Calculated properties

When a lutetium–copper defect pair (Lu_Hf–Cuᵢ) in m-HfO₂ (charge +1, spin 1/2, about C1 symmetry, nucleus: O with 1 Cu at 1.91 Å, 2 Hf at 2.11 to 2.18 Å and 1 Lu at 2.25 Å, 1.91 Å from the atom with the most spin) is calculated with DD-PBE0 on HSE06 geometries, the isotropic ¹⁷O hyperfine constant A_iso is -38.8 MHz, the electron–nuclear dipolar coupling constant T for ¹⁷O (A∥ = A_iso + 2T) is -16.8 MHz, the eQV_zz/h at the ¹⁷O nucleus is -3.82 MHz and the N↑ − N↓ in the atom's Voronoi cell is 0.094 electrons.
We ran LAK + defect scattering theory on C at a vacancy of Ni near Ni on Al's site in Ni2Al3 [P-3m1] (replacing one 2d Al atom) (remark: not checked against measurements; another form has nearly the same energy) and found that its isotropic average of the dilute-limit defect resistivity per at.% is 30.9 μΩ cm per at.%.
When layered hexagonal (held flat) Zn0.67Mg0.33O with Zr on 4.17% of the cation sites and compensating vacancies on 4.17% of the cation sites (stress-free, one quasi-random Zn28Mg16Zr2O48 cell) is calculated with DFT (PBEsol) (remark: not checked against measurements), the unit-cell edge length a is 3.454 Å and the unit-cell edge c is 4.397 Å.
We ran RPBE//r2SCAN+rVV10 on the reaction Zr(Me2amd)2* + 2 F* → Zr vacancy + ZrF2(Me2amd)2(g) (Me2amd = N,N'-dimethylacetamidinate) at a top Zr atom (originally bonded to 6 F; already out on the surface, 6.4 Å from its lattice site) on surface-fluorinated monoclinic ZrO₂(1̄11) (F coverage: 18.0 atoms/nm²) (in a rebuilt form of the surface, 1.33 nm² cell) (remark: not checked against measurements; includes a rearrangement of the surface; the last uptake includes an O atom's return to its site; the surface has many rebuilt forms, and lower ones may exist; the surface is metastable, as it has a lower form) and found that its etch product desorption energy is 0.73 eV.
When the gas-phase ligand exchange Ir(hfac)(CO)2 + SiH3N(CH3)2 → Ir(N(CH3)2)(CO)2 + SiH3OC(CF3)(CHC(CF3)(O)) (hfac: hexafluoroacetylacetonate) is calculated with ωB97X-D3(BJ), the entropy of the singlet transition state relative to the separated reactants at 298 K and 1 bar is -226.6 J/(mol K) and the zero-point vibrational energy contribution to the enthalpy of activation from separated reactants along the singlet path is 10.7 kJ/mol.
When gaseous W(PF3)4 (name: tetrakis(trifluorophosphine)tungsten) is calculated with binary-encounter-Bethe (BEB) theory on Hartree-Fock orbitals with an ωB97M-V threshold (remark: not checked against measurements), the peak total electron-impact ionisation cross-section is 24.7 Å² and the electron impact energy at maximum σ_ion is 106 eV.
When an As dangling bond (backed by one As, one Ga and one In) with added OH near the interface of Al₂O₃ on As-terminated In₀.₅Ga₀.₅As(001) (1.3 Å into the In0.5Ga0.5As from interface 2, the lower As-terminated (001) face of In0.5Ga0.5As against Al2O3) is calculated with HSE06 hybrid DFT (remark: one site in one model; the site was built around H, so may be tight; a lower structure may be missing; the passivant doesn't stay bonded at the defect; the defect moves or rebonds away from this site; its depth differs with its charge; not checked against measurements), the energy released on binding a free OH radical (positive if bound), charge -1 throughout is 2.63 eV, the passivation energy relative to a free OH radical (positive for binding), mid-gap Fermi level in In₀.₅Ga₀.₅As is 3.14 eV and the binding energy (positive if bound) relative to a free OH radical, Fermi level at the CBM of In₀.₅Ga₀.₅As is 3.40 eV.
We ran r2SCAN meta-GGA on Ni_i at the Ga-terminated core of the 90° Shockley partial in cubic As1 Ga1 [F4̄3m] (Burgers vector 1/6⟨112⟩, line along ⟨110⟩, glide plane (111), core structure: glide set, with the double-period reconstruction, one defect per 16.0 Å of line) (remark: not checked against measurements) and found that its ε(+1/0) − E_VBM in the bulk is 0.17 eV.
We ran r2SCAN+rVV10 + harmonic transition-state theory on rescaled rev-vdW-DF2 geometries and vibrations on outward H diffusion at the (0001) facet of ferromagnetic Co (the most weakly bound atom of an adsorbed layer of 10.5 H atoms/nm² (5 per cell), with the others left on the surface, from its most stable site up to 2.15 Å deep to that on the surface, no tunneling) (remark: not checked against measurements) and found that its log10 k (k in s⁻¹) at 200 °C is 10.7, its log10 k (k in s⁻¹) at 300 °C is 11.1 and its log10 k (k in s⁻¹) at 400 °C is 11.4.
When an O atom (in a molecule with no bond to the surface; bonded to C; one of 3 alike) of intact adsorbed tricarbonyl(1,3-cyclohexadiene)ruthenium on hydroxyl-covered (0001) face of alpha-Al₂O₃ bearing 15.3 bridged OH groups per square nanometre (coverage 0.73 per nm²) is calculated with HSE06 ΔSCF on r2SCAN+rVV10 geometries (remark: its lab check passed, but had no case like this), the BE(O 1s) relative to E_vac of the surface prior to adsorption (single-line experimental calibration) is 538.35 eV and the O 1s BE shift from the substrate signal is 4.19 eV.
When the reaction InMe3 → InMe2* + Me* (dissociative adsorption) on clean wurtzite ZnO(101̄0) surface (1.34 nm² cell) is calculated with RPBE//r2SCAN+rVV10 (remark: r2SCAN+rVV10 missed its lab check on barriers; a lower path may exist), the surface reaction barrier from the adsorbed reactant, E_act is 0.84 eV, the saddle-point energy relative to the separated reactants is 0.18 eV and the energy barrier of the reverse step is 0.76 eV.
When a primary knock-on antimony atom in cubic Ga1 Sb1 [F4̄3m] (bonded to 4 Ga, 144-atom cell at 0 K, kicked about 3° off [110], 33° from pointing at a bonded neighbour, on a line that passes 0.2 Å from the Sb atom 4.3 Å ahead, one trajectory after a recoil of 15.7 eV) is calculated with r2SCAN molecular dynamics, the PKA displacement at t = 864.79 fs is 0.24 Å and the PKA displacement at t = 1292.29 fs is 0.59 Å.
When low-k OSG Si-C hydrolysis (aqueous, ethylenediamine-assisted, cluster model Si(OH)₂F-CH₃) (3 further explicit waters, etchant at 1 mol/L, associative path) is calculated with ωB97M-V/SMD//B3LYP-D4 (remark: this method missed its lab check), the Gibbs free energy of association of the separated reactants into the reactant complex at 25 °C is 2.6 kJ/mol, the Gibbs energy change at 25 °C on going from the separated reactants to transition state 1 (Si-O formation accompanied by 2 H transfers) is 48.0 kJ/mol, the Gibbs free energy of the intermediate (adduct) relative to the separated reactants at 25 °C is 27.4 kJ/mol, the G_rel of TS2 (Si–C scission + 2 H transfers, 25 °C, zero at isolated reactants) is 132.0 kJ/mol and the relative Gibbs energy of the post-reaction complex (25 °C, separated reactants as zero) is -89.8 kJ/mol.
When Hf(NH₂)I₃* dissociation to Hf(NH₂)I₂* + I* on the HfN(100) surface exposing both Hf and N is calculated with optB88-vdW//rev-vdW-DF2 (remark: this method puts whole depositions too far uphill), the reaction energy with each species adsorbed separately is 0.53 eV.
When the third transition state in the aqueous cleavage of the Si-O bond of Si(OH)3-OSi(NH2)3 (a cluster model of silicon oxynitride) by water (helped by H3PO4) (3 further explicit waters, etchant at 1 mol/L, associative path; at this point: Si-O breaks) is calculated with ωB97M-V/SMD//B3LYP-D4, the Si-O Wiberg bond order (bond to the leaving group) is 0.19, the intrinsic atomic orbital (IAO) charge on the Si center is 1.92 e and the intrinsic atomic orbital (IAO) charge of the departing oxygen is -0.87 e.
When the reaction [CoCl2]2(g) + 8 SiHCl3(g) → Co2Si(s) + 7 SiCl4(g) + 4 H2(g) is calculated with ωB97M-V with measured sublimation enthalpies and rev-vdW-DF2's formation energy of the solid (remark: this method missed its lab check), the change in enthalpy on reaction, ΔH, at 298 K is -4.96 eV.
We ran r2SCAN+rVV10 on the band of the Si-O stretch of OH bonded to Si (mixed with the motion of the slab's own bonds; the higher in wavenumber of 2 such; one mode per cell) at the reacting site after the step O-HfCl3* + H2O2 → O-HfCl2(OOH)* + HCl (earlier: HfCl4 binds at O-H and loses Cl as HCl) on α-cristobalite SiO₂(101) surface with 4.9 single silanol groups per nm² (1.6 nm² cell) (remark: such values missed their lab check in r2SCAN+rVV10; the product may have lower forms) and found that its harmonic frequency is 987 cm⁻¹ and its harmonic wavenumber with deuterium substituted for hydrogen is 962 cm⁻¹.
We ran r2SCAN+rVV10 + transition-state theory with a kT/h prefactor on a Si DB with three O nearest neighbours near the Si(111)/SiO₂ interface (model #2) (1.2 Å into the amorphous SiO2 from interface 1, total charge 0, reaction: Si• + H2 → Si-H + H) (remark: one path at one site in one model; the same calculation in HSE06 missed its lab check) and found that its lg(kf/s⁻¹), ZPE-corrected, at 125 °C is 9.2 and its lg(kf/s⁻¹), ZPE-corrected, at 400 °C is 10.9.
We ran HSE06//r2SCAN+rVV10 on the removal of one surface atom as SiF(g) on (2×1) Si(100) with Br on every dimer atom, one each, after 5.1 nm⁻² of the Br is displaced by F (1.18 nm² cell) (remark: not checked against measurements; an upper bound) and found that its removal energy of the most easily removed site found, with surface species providing any ligands is 5.95 eV.
When the recoil ejection of F from the surface of H-terminated Si₀.₅Ge₀.₅(100)-(2×1), one H per dimer atom, with F replacing H at 6.5 nm⁻² (kick along the outward normal to the F atom, which has 1 F-Si bond to the surface and is outermost, 1.22 nm² cell at 0 K, one trajectory after a recoil of 4.745 eV, the departing fragment being the kicked atoms with any ligands that hung on them, less any that have broken away) is calculated with r2SCAN molecular dynamics (remark: may be off, as the trajectory didn't conserve energy well), the F_restore on the departing fragment, t = 8.13 fs is 3.83 eV/Å, the F_restore on the departing fragment, t = 18.5 fs is 4.32 eV/Å, the F_restore on the departing fragment, t = 51.68 fs is -0.16 eV/Å and the F_restore on the departing fragment, t = 102.69 fs is 3.15 eV/Å.
When a Ga atom (neighbours O at 1.82, 1.87 and 1.89 Å; H at 1.58 Å; nearest metal Zn at 3.20 Å; 1.58 Å from the defect) at an O vacancy with one H 3.4 Å away (charge -1; as H on metal; the missing O was bonded to 1 In, 1 Ga and 2 Zn; the metals nearest to the vacant site are In at 1.4 Å, In at 2.1 Å, In at 2.1 Å, Zn at 3.0 Å and Ga at 3.4 Å) in a-InGaZnO (In:Ga:Zn = 4:2:3) is calculated with r2SCAN meta-GGA (remark: such values missed their lab check; a learned potential made the glass; metals trap two of the electrons, and in HSE06 such forms are almost never as stable as charge +1), the nuclear quadrupole coupling constant C_Q of ⁷¹Ga is 17.4 MHz and the electric field gradient asymmetry parameter is 0.66.
When gaseous Si(vinyl)2 (name: divinylsilicon) is calculated with G0W0@ωB97X-D3(BJ)//ωB97X-D3(BJ), the ionisation energy of occupied level 7, counted from the highest, degenerate levels grouped is 15.1 eV, the ionisation energy of occupied level 8, counted from the highest, degenerate levels grouped is 16.0 eV, the ionisation energy of occupied level 9, counted from the highest, degenerate levels grouped is 16.7 eV, the ionisation energy of occupied level 10, counted from the highest, degenerate levels grouped is 18.8 eV and the ionisation energy of occupied level 11, counted from the highest, degenerate levels grouped is 19.6 eV.
We ran r2SCAN molecular dynamics on the recoil ejection of P from the surface of pristine (110) facet of InP (kick along the outward normal to the P atom, which has 3 P-In bonds to the surface and lies 0.01 Å below the highest atom, 1.47 nm² cell at 0 K, one trajectory after a recoil of 6.791 eV) and found that its local moment μ_P (within atomic spheres, t = 100.95 fs) is 1.18 μB.
We ran r2SCAN meta-GGA on a germanium–vacancy defect pair (Ge_Y–V_O) in C-type Y₂O₃ (charge +3, on the Y site with 6 O at 2.25 to 2.33 Å) (remark: such values missed their lab check) and found that its ΔEB(O 1s) w.r.t. perfect bulk (initial-state approx., 1 atom, 1.7 Å from defect center) is 1.94 eV, its ΔEB(O 1s) w.r.t. perfect bulk (initial-state approx., 1 atom, 1.8 Å from defect center) is 1.91 eV, its ΔEB(O 1s) w.r.t. perfect bulk (initial-state approx., 1 atom, 1.9 Å from defect center) is 1.80 eV, its ΔEB(O 1s) w.r.t. perfect bulk (initial-state approx., 1 atom, 3.0 Å from defect center) is 1.88 eV, its ΔEB(O 1s) w.r.t. perfect bulk (initial-state approx., 1 atom, 3.2 Å from defect center) is 0.36 eV and its ΔEB(O 1s) w.r.t. perfect bulk (initial-state approx., 1 atom, 3.3 Å from defect center) is 1.03 eV.
When H* on Ir(211) in the presence of 2.2 adsorbed MeCp per nm² (1.82 nm² cell) is calculated with r2SCAN+rVV10//rev-vdW-DF2 (remark: the same calculation in rev-vdW-DF2 missed its lab check on clean surfaces), the ΔE_form, H₂(g) reference is -0.68 eV.
We ran r2SCAN-D4/SMD//B3LYP-D4 on the aqueous cleavage of the Ge-O bond of GeH(GeH3)2-OH (a cluster model of germanium) by acid hydrolysis with H3O⁺ (3 further explicit waters, etchant at 1 mol/L, associative path) (remark: this method missed its lab check; the change with temperature is unreliable; rough, as its top isn't a saddle) and found that its log10 of the pseudo-first-order Eyring rate constant per bond in s⁻¹ at 80 °C and 1 mol/L etchant is 6.8 and its log10 of the pseudo-first-order Eyring rate constant per bond in s⁻¹ at 160 °C and 1 mol/L etchant is 6.3.
When a Zn atom (neighbours O at 1.95, 1.99 and 2.04 Å; H at 1.64 Å; nearest metal Zn at 2.84 Å; 1.64 Å from the defect) at interstitial H (charge -1; as H on metal; nearest metals Zn at 1.6 Å, Ga at 1.8 Å, Zn at 2.4 Å, Ga at 3.0 Å and Zn at 3.1 Å) in amorphous Ga-Zn oxide (Ga:Zn = 1:1) is calculated with LAK ΔSCF on r2SCAN geometries (remark: not checked against measurements; a learned potential made the glass; usually not the lowest form at this charge; without the cell's charged background, about 0.2 eV higher per unit of positive charge), the Zn 2p binding energy relative to the average for zinc in the defect-free film is -0.26 eV.
When Be on Al's site next to Y on Al's site in wurtzite AlN [P63mc] (charge 0, spin 1/2, about C1 symmetry, nucleus: N with 1 Be at 1.83 Å, 2 Al at 1.92 to 1.94 Å and 1 Y at 2.19 Å, with the most spin) is calculated with r2SCAN on HSE06 geometries (remark: in a test radical the isotropic part was over 25% off the all-electron value), the isotropic ¹⁴N hfcc is 50.3 MHz and the ¹⁴N anisotropic hyperfine constant b (A∥ = a + 2b) is 31.2 MHz.
We ran HSE06 hybrid DFT on Ta_W in free-standing monolayer 2H-WSe₂ under 4% biaxial tensile strain (remark: not checked against measurements) and found that its E_f(q=0), references bcc Ta and bcc W is -1.07 eV.
We ran HSE06 hybrid DFT on a hafnium–phosphorus defect pair (Hf_Si–P_Si) in β-Si₃N₄ (charge 0, spin 1/2, about C1 symmetry) (remark: this charge is never the stable one) and found that its net spin magnetization summed over all Hf sites is 0.38 electrons, its net spin magnetization summed over all N sites is 0.30 electrons, its net spin magnetization summed over all P sites is 0.02 electrons and its net spin magnetization summed over all Si sites is 0.30 electrons.
We ran PBEsol with a finer k-mesh on r2SCAN+rVV10 geometries on a shorted capacitor of wurtzite Al0.75Y0.25N (0001) between Zr(0001) electrodes (8 cation planes thick, ordered alloy with zigzag chains of the rarer cation, hcp Zr strained to fit the film, single domain) (remark: the same calculation in r2SCAN+rVV10 missed its lab check; an interface reacted; a band edge is near the Fermi level in r2SCAN+rVV10, so carriers may spill into the film; includes any change in the interface's bonding) and found that its change in the interfacial barrier EC − EF on ferroelectric switching (P away from minus toward the electrode) is -1.12 eV.
When the aqueous oxidation of the Si-Si bond of SiH3-SiH3 (a cluster model of silicon) by H2O2 with HCl (3 further explicit waters, etchant at 1 mol/L, its parts already together, an alternative to the lowest path found, one-step oxidation) is calculated with r2SCAN-D4/SMD//B3LYP-D4 (remark: this method missed its lab check), the activation free energy at 25 °C (largest rise from the reactants or any earlier minimum) is 87.8 kJ/mol.